{"compound": "aqueous species Hg(C2H7NO)(OH)⁺", "system": "distorted T-shaped, singlet, ligand bound by 1 alcohol OH and 1 amine N, protonated at coordinated alcohol O; ligand, in any protonation state: ethanolamine", "method": "B3LYP-D4/C-PCM with no outer waters", "O–H bond length for the most positively charged H [Å]": 0.969, "ZPVE [kJ/mol]": 298.9, "number of atoms coordinated to Hg": 3}